First-principles data

According to r2SCAN meta-GGA, ScCrRu4Ga2 (P4/mmm, #123) has a shear modulus of 93.0 GPa, a Young's modulus of 245 GPa, a Poisson ratio of 0.32, a density of 9.55 g/cm³, a hydrostatic bulk modulus of 221 GPa and a universal anisotropy index of 0.05.